We ran r2SCAN on In4Pd2CaBa (space group Amm2) and found that its stiffness coefficient c11 is 85.9 GPa, its stiffness coefficient c12 is 57.9 GPa, its stiffness coefficient c13 is 28.2 GPa, its stiffness coefficient c22 is 100 GPa, its stiffness coefficient c23 is 38.6 GPa and its stiffness coefficient c33 is 64.0 GPa.
We ran r2SCAN on BiInLa4 (space group C2/c) and found that its stiffness coefficient c11 is 71.7 GPa, its stiffness coefficient c12 is 19.7 GPa, its stiffness coefficient c13 is 24.1 GPa, its stiffness coefficient c22 is 74.1 GPa, its stiffness coefficient c23 is 25.8 GPa and its stiffness coefficient c33 is 52.9 GPa.
When AuKI3 (space group P2_1/c) is calculated with r2SCAN+rVV10, the stiffness coefficient c44 is 4.5 GPa, the stiffness coefficient c55 is 5.1 GPa, the stiffness coefficient c66 is 12.0 GPa, the stiffness coefficient c15 is 0.2 GPa, the stiffness coefficient c25 is 0.0 GPa and the stiffness coefficient c35 is -0.9 GPa.
When NbTaP (space group Pnma) is calculated with r2SCAN, the stiffness coefficient c44 is 135 GPa, the stiffness coefficient c55 is 74.5 GPa and the stiffness coefficient c66 is 135 GPa.
When AuLaBaO3 (space group Cmcm) is calculated with r2SCAN (remark: elastically unstable), the stiffness coefficient c44 is -7.5 GPa, the stiffness coefficient c55 is 28.5 GPa and the stiffness coefficient c66 is 23.6 GPa.
We ran r2SCAN+rVV10 on Te2SO7 (space group Pmn2_1) and found that its stiffness coefficient c44 is 28.1 GPa, its stiffness coefficient c55 is 28.3 GPa and its stiffness coefficient c66 is 24.0 GPa.
When C18H20N4 (space group P-1) is calculated with r2SCAN+rVV10, the stiffness coefficient c11 is 12.4 GPa, the stiffness coefficient c12 is 7.9 GPa, the stiffness coefficient c13 is 12.2 GPa, the stiffness coefficient c22 is 13.1 GPa, the stiffness coefficient c23 is 9.6 GPa and the stiffness coefficient c33 is 25.9 GPa.
We ran r2SCAN on Sc6RuTe2 (space group P-62m) (remark: elastically unstable) and found that its stiffness coefficient c11 is 88.8 GPa, its stiffness coefficient c12 is 95.7 GPa, its stiffness coefficient c13 is 45.7 GPa, its stiffness coefficient c33 is 120 GPa and its stiffness coefficient c44 is 55.5 GPa.